Calculated properties

When an O atom (bonded to 2 In and 1 Ga; to 2 In and 2 Ga without the defect; 3.17 Å from the defect) at interstitial H (charge -1; as H on metal; nearest metals Ga at 1.5 Å, Ga at 2.7 Å, Ga at 2.8 Å, Ga at 3.2 Å and Zn at 3.3 Å) in InGaZnO$_{4}$ in a low-density amorphous state at 5.53 g/cm³ is calculated with HSE06 on r2SCAN geometries (remark: such values missed their lab check; a learned potential made the glass; usually not the lowest form at this charge; includes a lasting rearrangement of the glass), the quadrupole coupling C_Q of ¹⁷O is 4.67 MHz.

We ran RPBE//r2SCAN+rVV10 on the etch step (*N)2(*NH)Hf(NH2) + HF(g) → (*N)2(*NH)HfF + NH3(g) (HF replacing NH2; Hf in place of the reacting Si atom; the site also has a dative bond to *NH) on (0001)-oriented β-Si$_{3}$N$_{4}$ covered by NH$_{2}$ and NH species at respective areal densities of 6.0 and 6.0 per nm² (1.50 nm² slab model) (remark: r2SCAN+rVV10 missed its lab check on barriers; a higher saddle may lie on the way; the saddle covers only a later part of the step; the saddle may be that of another motion) and found that its activation barrier (from the start of the path) is 0.12 eV, its transition-state energy (relative to the separated reactants) is -1.27 eV and its overall barrier (largest rise from any state to a later one, desorption included) is 0.12 eV.

When CH$_{3}$NC(CH$_{3}$)(O)NCH$_{3}$* → CH$_{3}$NC(CH$_{3}$)O* + CH$_{3}$N* on Cu(111) is calculated with r2SCAN+rVV10//rev-vdW-DF2 (remark: the same calculation in rev-vdW-DF2 missed its lab check), the activation barrier from the adsorbed reactant is 0.31 eV.

We ran r2SCAN on HSE06 geometries on a substitutional Ge impurity at the Al site complexed with a substitutional C impurity at the O site in α-alumina (space group R$\bar{3}$c) (charge +1, spin 1, about C1 symmetry, nucleus: O with 4 Al at 1.86 to 2.00 Å, 2.65 Å from the atom with the most spin) (remark: in a test radical the isotropic part was over 25% off the all-electron value) and found that its isotropic ¹⁷O hyperfine coupling a is -10.6 MHz and its axial ¹⁷O hyperfine coupling b (A∥ = a + 2b) is -5.21 MHz.

We ran BEEF-vdW on rev-vdW-DF2 geometries on an ordered monolayer of the aminosilane C8H21NSi (O-H* + R-SiMe2(NMe2) → O-SiMe2R* + HNMe2, R = butyl) on 4H-SiC(0001), with one OH on each top Si atom (remark: this kind of calculation missed its lab check; on the hexagonally stacked one of this polytype's two terraces; at one density or more, the reference surface relaxed to a lower form) and found that its packing density with the lowest energy per molecule (out of 2.04, 2.44 and 3.05) is 2.04 molecules/nm².

We ran harmonic transition-state theory on optB88-vdW//rev-vdW-DF2 on CH$_{3}$OH* → CH$_{2}$OH* + H* on Ru(0001) precovered with 2.9 PF$_{3}$/nm² (lateral cell area: 1.02 nm²) (remark: the same calculation in rev-vdW-DF2 missed its lab check on clean surfaces' barriers) and found that its log10 of the forward rate constant in s⁻¹ (200 °C) is 4.9, its log10 of the forward rate constant in s⁻¹ (300 °C) is 6.2, its log10 of the forward rate constant in s⁻¹ (400 °C) is 7.1 and its log10 of the backward rate constant in s⁻¹ (300 °C, per site at unit coverages) is 6.5.

We ran PBEsol ΔSCF on r2SCAN+rVV10 geometries on a C atom (in C9H17N2Zr; bonded to 3 H and N; one of 4 alike) of the adsorbed product of the step O-H* + ZrCp(NMe2)3 → O-Zr(C5H5)(NMe2)2* + HNMe2 on hydroxylated α-cristobalite SiO$_{2}$(101) (single silanols, 4.9 OH/nm²) (adsorbed at an areal density of 0.61/nm²) (remark: not checked against measurements; the product may have lower forms) and found that its core-level C 1s binding-energy shift (relative to C bonded to 3 H and N in gaseous ZrCp(NMe2)3) is 0.35 eV.

When Pd at an interstitial site in silicon carbodiimide nitride (space group Aea2) is calculated with hybrid DFT (HSE06) (remark: a lower state may be missing; this method missed its lab check on levels), the zero phonon line (electron capture at charge +1) is 3.40 eV, the relaxation energy (electron capture at charge +1) is 1.30 eV, the mean phonon energy (electron capture at charge +1) is 72 meV, the classical barrier to nonradiative capture (electron capture at charge +1) is 0.85 eV, the emission peak if radiative (electron capture at charge +1) is 2.11 eV and the emission width at 300 K (electron capture at charge +1) is 0.76 eV.

We ran r2SCAN+rVV10 on the reaction CH3* + H* → CH4(g) (recombinative desorption) at two neighbouring rebonded atoms at a step's foot (Si-CH3 and Ge-H) on otherwise H-passivated Si(001)-2×1 surface with rebonded SB steps (lateral cell area of 4.73 nm²) (remark: not checked against measurements; a state with two lone dangling bonds may have a lower, spin-polarized form) and found that its reaction energy (to the separated products) is 1.78 eV, its reaction energy (to the adsorbed products, before desorption) is 1.64 eV and its desorption energy of the gaseous product is 0.14 eV.

When a •Si≡SiO2 dangling-bond center close to the interface between SiO$_{2}$ and (110)-oriented Si$_{0.75}$Ge$_{0.25}$ biaxially strained to Si (1.4 Å into the amorphous SiO2 from interface 1, total charge 0, reaction: Si-H + HCl → Si-Cl + H2) is calculated with hybrid DFT (HSE06) (remark: one path at one site in one model; the products have a lower arrangement; not checked against measurements), the energy of the final state relative to the neutral passivated site alone and HCl in the gas is 0.25 eV.

We ran RPBE//r2SCAN+rVV10 on the etch step I(g) → I (on its neighbour Si), with the surface's Si-Si (the named bond) parted, and Si-H formed (the first reaction of I• near the Si-Si dimer bond of (*Si)2(*SiH)SiI) on Si(100)(2×1)-H, one H atop each dimer atom (A = 1.18 nm² per surface cell) (remark: r2SCAN+rVV10 missed its lab check on barriers; a barrierless path may exist; another bond may react more easily; semilocal DFT tends to lower or remove radicals' barriers; the etchant has already bound at the start; the saddle may be that of another motion; without the halogen atom's spin-orbit coupling) and found that its transition-state energy (relative to the separated reactants) is 0.03 eV.

We ran DFT (r2SCAN) on substitutional P on the Si site near the Si(001) surface covered with Si$_{4}$O$_{5}$N$_{2}$ (1.0 Å from interface 1 on the Si side) (remark: one site in one model; shallow levels aren't counted) and found that its stable charge across the gap of Si is 1 e.

We ran DFT (r2SCAN) on an O atom (bonded to 1 In, 1 Ga and 2 Zn; 3.08 Å from the defect) at an O vacancy with one H 2.9 Å away (charge -1; as H on metal; the missing O was bonded to 2 In, 1 Ga and 1 Zn; the metals nearest to the vacant site are Ga at 1.6 Å, In at 1.9 Å, Zn at 2.3 Å, In at 2.3 Å and Zn at 3.0 Å) in amorphous In-Ga-Zn-O (In:Ga:Zn = 2:1:1) (remark: such values missed their lab check; a learned potential made the glass; it may ionize in a larger cell; metals trap two of the electrons, and in HSE06 such forms are almost never as stable as charge +1) and found that its quadrupole coupling C_Q of ¹⁷O is 2.59 MHz and its field-gradient asymmetry η is 0.82.

We ran r2SCAN+rVV10 on a t-Hf$_{0.5}$Zr$_{0.5}$O$_{2}$ (101) slab in vacuum (P42/nmc, 5 cation layers) (indices defined for lattice constants 3.6, 3.6, 5.2 Å, hafnium and zirconium occupying alternate planes, double-sided adsorption with 2 H$_{2}$O per side in a 45 Å² cell) (remark: not checked against measurements; it may have no barrier to the lower form; sensitive to the arrangement of H; only metastable) and found that its magnitude of the difference between its faces' vacuum levels is 0.16 eV.

We ran DFT (r2SCAN) on a recoil event initiated on the aluminum sublattice of aluminum nitride (space group P6$_{3}$mc) (hexagonal wurtzite lattice, struck atom bound to 4 nitrogen atoms, cell of 192 atoms at 0 K, a single 88.7 eV recoil in the [-0.73 1 -0.27 -0.28] direction, 43° from heading straight for a bonded atom, initial line of flight missing the nitrogen atom 3.5 Å ahead by 1.0 Å) (remark: not checked against measurements) and found that its potential energy over the perfect crystal's (at the trajectory's highest frame) is 64.79 eV.

When a recoil event initiated on the boron sublattice of boron nitride (space group F$\bar{4}$3m) (E$_{PKA}$ = 35.7 eV, one run, T = 0 K, 184 atoms, CN = 4 (N), initial velocity along [-1 -0.72 0.65], 11° off the PKA→bonded neighbor vector, impact parameter b = 0.3 Å to N 1.5 Å ahead) is calculated with r2SCAN molecular dynamics, the time of the highest potential energy is 24.2 fs, the distance of the struck atom from its site (at the highest potential energy) is 0.81 Å, the closest B-B approach in the cell is 1.83 Å, the closest B-N approach in the cell is 0.89 Å and the closest N-N approach in the cell is 1.22 Å.

We ran r2SCAN+rVV10 on AsH$_{3}$/hydroxylated wz-ZnO(0001) with a bridging OH coverage of 5.6 nm⁻² (molecular adsorption, coverage 0.92 nm⁻²) (remark: the slab has an unscreened polarization field) and found that its shortest bond from adsorbate As to surface Zn is 3.08 Å and its largest change in As-H bond length on adsorption is 0.007 Å.

When gaseous Sn(O2CH) (name: (formato)tin) is calculated with G0W0@ωB97X-D3(BJ)//ωB97X-D3(BJ) (remark: not checked against measurements), the binding energy of occupied level 1 (counted from the highest, with levels of like energy grouped) is 7.0 eV, the binding energy of occupied level 2 (counted from the highest, with levels of like energy grouped) is 10.5 eV, the binding energy of occupied level 3 (counted from the highest, with levels of like energy grouped) is 11.0 eV, the binding energy of occupied level 4 (counted from the highest, with levels of like energy grouped) is 11.8 eV, the binding energy of occupied level 5 (counted from the highest, with levels of like energy grouped) is 14.4 eV and the binding energy of occupied level 6 (counted from the highest, with levels of like energy grouped) is 14.9 eV.

When interstitial Li in amorphous TiB$_{2}$ (initially placed in the largest voids and relaxed, averaged over sites) is calculated with DFT (r2SCAN) (remark: a learned potential made the glass), the Bader charge of Li (at rest) is 0.84 e, the Bader volume of Li (at rest) is 2.9 Å³, the magnetic moment of Li (at rest) is 0 μB and the distance from Li to its nearest atom (at rest) is 2.12 Å.

We ran HISS on interstitial H near the interface of amorphous La2O3 on amorphous HfO2 (5.3 Å into the amorphous La2O3 from interface 2, bonded to 1 La + 1 O at charge +1, bonded to 3 La at charge -1) (remark: one site in one model; a metastable level in HSE06; includes a wider rearrangement of the stack; the H stays a proton, with its electrons on the stack's own atoms; the same calculation in HSE06 missed its lab check) and found that its transition level above valence band of amorphous La2O3 (+1/0) is 4.44 eV and its transition level above valence band of amorphous La2O3 (0/-1) is 2.39 eV.

When (Y,W)-codoped HfO$_{2}$ in the non-polar Pbcn phase, with Y on 12.5% and W on 6.25% of cation sites (zero stress, one Hf$_{26}$Y$_{4}$W$_{2}$O$_{64}$ special quasirandom structure (SQS)) is calculated with r2SCAN+rVV10, the effective coordination number of O is 2.7 and the mean bond length of O is 2.067 Å.

When the recoil ejection of O from the surface of bare bixbyite In2O3(111) (kick 25° from the outward normal at a random open azimuth to the O atom, which has 3 O-In bonds to the surface and is outermost, 1.78 nm² cell at 0 K, one trajectory after a recoil of 7.03 eV) is calculated with r2SCAN molecular dynamics, the magnetic moment within the O's atomic spheres (at 7.05 fs) is 0.00 μB, the magnetic moment within the O's atomic spheres (at 14.23 fs) is 0.00 μB, the magnetic moment within the O's atomic spheres (at 25.15 fs) is 1.07 μB, the magnetic moment within the O's atomic spheres (at 38.99 fs) is 1.24 μB and the magnetic moment within the O's atomic spheres (at 58.45 fs) is 1.36 μB.

We ran DFT-LDA on ZB AlN containing 8.33% boron and 8.33% gadolinium (cation basis) (zero stress, one Al$_{40}$B$_{4}$Gd$_{4}$N$_{48}$ special quasirandom structure (SQS)) (remark: not checked against measurements) and found that its lattice constant a is 4.356 Å.

We ran RPBE ΔSCF on r2SCAN+rVV10 geometries on a Ga atom (in a molecule with no bond to the surface; bonded to 3 C) of intact adsorbed GaEt3 on clean (111) surface of rhodium (adsorbed at an areal density of 1.01/nm²) (remark: not checked against measurements; at best metastable, as a reacted form is lower; a charge-transfer final state, so the main line may lie higher) and found that its core-level Ga 2p3/2 binding-energy shift (relative to Ga bonded to 3 C in gaseous GaEt3, after adding the adsorbate-free surface's work function) is -0.63 eV.

When the etch step *WCl2 + *Cl → WCl3(g) (the W is an adatom, and takes Cl from the terrace) on W(110) bearing 0.9 terrace Cl per nm² (A = 1.13 nm² per surface cell) is calculated with rev-vdW-DF2//r2SCAN+rVV10 (remark: not checked against measurements; its electronic state is in doubt; the open-shell product is less sure), the desorption energy of the gaseous product is 5.75 eV.

We ran r2SCAN+rVV10 on an O vacancy near the interface between amorphous Al$_{2}$O$_{3}$ and monolayer WSe$_{2}$, Al$_{2}$O$_{3}$ on top (molecular O$_{2}$ reference state, Fermi level at E$_{v}$ of the WSe$_{2}$ monolayer, site bonded to 3 Al lying 4.3 Å into amorphous Al$_{2}$O$_{3}$ from interface 2) (remark: one site in one model; includes a wider rearrangement of the stack; the defect moves or rebonds away from this site; not converged with the cell's size; a lower structure may be missing; not checked against measurements) and found that its formation energy (charge +2) is 2.65 eV.

We ran DFT (r2SCAN) on S at the Σ5 (310)[001] symmetric tilt grain boundary in fcc Au (one solute atom per 0.54 nm²) (remark: only its sign was checked against measurements) and found that its Rice-Wang change in the work of separation per solute atom (negative if embrittling) (solute at its most stable site on either fracture surface) is -1.31 eV and its change in the work of separation per area (solute at its most stable site on either fracture surface) is -0.39 J/m².

When gaseous SiCl2(NEtMe) (name: dichloro(ethylmethylamido)silicon) is calculated with G0W0@ωB97X-D3(BJ)//ωB97X-D3(BJ) (remark: not checked against measurements), the binding energy of occupied level 1 (counted from the highest, with levels of like energy grouped) is 8.0 eV, the binding energy of occupied level 2 (counted from the highest, with levels of like energy grouped) is 9.4 eV, the binding energy of occupied level 3 (counted from the highest, with levels of like energy grouped) is 10.0 eV, the binding energy of occupied level 4 (counted from the highest, with levels of like energy grouped) is 11.6 eV, the binding energy of occupied level 5 (counted from the highest, with levels of like energy grouped) is 11.9 eV and the binding energy of occupied level 6 (counted from the highest, with levels of like energy grouped) is 12.2 eV.

We ran r2SCAN+rVV10 on one Cl2 molecule in amorphous-phase GeSe$_{2}$ (at the minimum-energy site of one simulation cell, centre 3.14 Å from the closest atom of the guest-free glass, closest contact Cl···Se = 2.93 Å) (remark: not checked against measurements; a learned potential made the glass; for the intact gas, which may also react with the glass) and found that its solution energy (from the free gas, negative if bound) is -0.67 eV and its zero-point correction to the solution energy is 0.02 eV.

We ran PBE0-D3(BJ)/SMD//B3LYP-D4 on aqueous Sn-O scission with H$_{3}$PO$_{4}$ as the etching species (Sn(OH)F$_{2}$-OSn(OH)$_{3}$ cluster for SnO$_{2}$) (3 additional explicit H₂O, etchant at 1 mol L⁻¹, path starting with binding of the new group at the metal center) (remark: this method missed its lab check; rough, as its top isn't a saddle; the metal has fewer neighbors than in many solids, so may react far more easily than its film; the metal may hold too few waters; ωB97M-V's barriers on metals are below measured ones; forms with a further bridge, which can be much lower, were left out) and found that its Gibbs energy barrier at 25 °C (largest rise from the reactants or any minimum reached first) is 45.4 kJ/mol and its log10 of the Eyring rate per bond in s⁻¹ (25 °C, 1 mol/L of etchant) is 4.8.

We ran DFT (r2SCAN) on a Ga atom (bonded to 4 O; 3.54 Å from the defect) at an O vacancy (charge 0; the missing O was bonded to 3 Ga; nearest metals Ga at 1.6 Å, Ga at 1.7 Å, Zn at 3.4 Å, Zn at 3.4 Å and Ga at 3.5 Å) in amorphous Ga-Zn oxide (Ga:Zn = 2:1) (remark: not checked against measurements; a learned potential made the glass; includes a lasting rearrangement of the glass; with the core hole its sign may differ) and found that its initial-state Ga 1s binding-energy shift (relative to its element's mean in the defect-free film) is 0.14 eV and its initial-state Ga 1s binding-energy shift (relative to the same atom without the defect) is 0.18 eV.

We ran ωB97M-V/C-PCM//B3LYP-D4 on the aqueous cleavage of the Si-O bond of SiF3-OGa(OH)2(H2O) (a cluster model of a silicate of Ga) by HF with H3O⁺ (3 further explicit waters, etchant at 1 mol/L, its parts already together, associative path) (remark: this method missed its lab check; includes the metal's uptake of water; the metal may hold too few waters; forms with a further bridge, which can be much lower, were left out) and found that its Gibbs energy of the third intermediate relative to the separated reactants (adduct, 25 °C) is -68.9 kJ/mol, its Gibbs energy of the fourth transition state relative to the separated reactants (Si-O breaks, 25 °C) is -33.3 kJ/mol and its Gibbs energy of the product complex relative to the separated reactants (25 °C) is -47.1 kJ/mol.